Simulation summary

[PET-OMat-S (machine-learned potential)] intermetallic ZrTiV₁₀ in #12: Θ_D (elastic) = 234.4 K
[DFT-PBEsol] magnesium calcium fluoride MgCa₂F₆ in #162: Θ_D (elastic) = 485.6 K
[DFT-PBEsol] Mg2SiGeAs4 in I-4: Θ_D (elastic) = 297.8 K
[DFT-PBEsol] scandium lead tin oxide Sc₂PbSnO₆ in #146: Θ_D (elastic) = 426.7 K